r²SCAN run on a-InGaZnO4 model prepared by cooling at 3 K/ps, O atom (bonded to 3 In and 1 Ga; 3.14 Å from the defect) at interstitial H (charge -1; as H on metal; nearest metals Zn at 1.8 Å, Zn at 2.0 Å, Ga at 2.0 Å, Ga at 2.8 Å and Zn at 3.1 Å) (remark: such values missed their lab check; a learned potential made the glass; usually not the lowest form at this charge) finished: quadrupole coupling C_Q of ¹⁷O = -2.34 MHz, field-gradient asymmetry η = 0.60